Simulation summary

With PBEsol, we obtain for MgZn2SSe2 (space group Cm, No. 8) a mean electron mass of 0.15 m_e.
With PET-OMAD-S+D3(BJ) (machine-learned potential), we obtain for HfTeH2 (space group R-3m) a lowest optical phonon at the zone centre (negative if imaginary) of 42.27 cm⁻¹.
Calculations on Ti3TaAl2C2 (space group P3m1, No. 156) with WC yield a density of states within about 0.2 eV of the Fermi level of 0.371 states/eV per atom.
Calculations on W2ReS5Te (space group Cm, No. 8) with LDA yield a density of states within about 0.2 eV of the Fermi level of 0.531 states/eV per atom.